Simulation summary

MgPdSi (P63/mmc)
functional: r2SCAN meta-GGA
volume: 15.9 Å^3/atom

ScPtIn intermetallic (P-62m)
functional: r2SCAN meta-GGA
volume: 19.4 Å^3/atom